Task: estimate the ωB97X-D3(BJ) result for the gas-phase Co(CH2CHCH2)(CO)3 + Si2Cl6 silylation product complex before separation into Co(SiCl3)(CO)3 and SiCl3CH2CHCH2 (multiplicity: singlet).
Answer: Co-C distance (bond that the reaction breaks) 2.10 Å, Co-C Mayer bond order (bond that the reaction breaks) 1.16, Si-Si distance (bond that the reaction breaks) 5.58 Å, Si-Si Mayer bond order (bond that the reaction breaks) 0.00, Co-Si distance (bond that the reaction forms) 2.24 Å and Co-Si Mayer bond order (bond that the reaction forms) 0.86

Task: estimate the ωB97X-D3(BJ) result for the Co(CH2CHCH2)(CO)3 + HI → CoI(CO)3 + CH3CHCH2 TS (protolysis, gas phase) (singlet PES).
Answer: Co-C distance (breaking bond) 1.96 Å, Co-C Mayer bond order (breaking bond) 1.86, H-I distance (breaking bond) 2.07 Å, H-I Mayer bond order (breaking bond) 0.45, Co-I distance (forming bond) 3.67 Å and Co-I Mayer bond order (forming bond) 0.15

Q: What does ωB97X-D3(BJ) give for the precursor complex in the gas-phase ligand metathesis of Co(CH2CHCH2)(CO)3 with AlH(CH3)2 giving CoH(CO)3 and Al(CH2CHCH2)(CH3)2 (multiplicity: singlet)?
A: The Co-C distance (bond that the reaction breaks) is 2.01 Å, the Co-C Mayer bond order (bond that the reaction breaks) is 1.95, the Al-H distance (bond that the reaction breaks) is 1.60 Å, the Al-H Mayer bond order (bond that the reaction breaks) is 0.92, the Co-H distance (bond that the reaction forms) is 3.42 Å and the Co-H Mayer bond order (bond that the reaction forms) is 0.02.